DFT (r2SCAN) gives interstitial H at the metastable form of the coincidence interface of Si-terminated NiSi2(111) with N-terminated TiN(111) (one impurity atom per 0.88 nm², near-coincidence match of 7:12 surface cells, in-plane rotation 10.9°, misfit accommodated by straining TiN -2.8% and -2.8%) (remark: this method missed its lab check; an idealized interface, with no sites tried inside the TiN; the clean interface may be only metastable; the conductor would break within itself first; the fracture surfaces are metastable) an effect of solute on work of separation, per solute atom, Rice-Wang (positive = cohesion-enhancing, negative = embrittling), NiSi2-side fracture surface carrying the solute of -0.46 eV and a change in work of separation per unit area, solute on the NiSi2 fracture surface of -0.08 J/m^2.
RPBE predicts that Zn substituting for Al at the (101)[010] symmetric tilt grain boundary in θ-CuAl2 (one solute atom per 0.92 nm²) (remark: not checked against measurements; a lower structure of the clean boundary exists) has a Rice-Wang ΔW_sep per solute, most favorable free-surface site on either side of the fracture (< 0 embrittling) of -0.07 eV.